DFT results

LAK gives HfLaNO2 in #51 an electron effective mass of 0.57 m₀.
hybrid DFT (HSE06) gives KNaSr2Cl6 in R3 (+2.25% uniaxial strain along [11-20]) an electron effective mass of 0.44 m₀.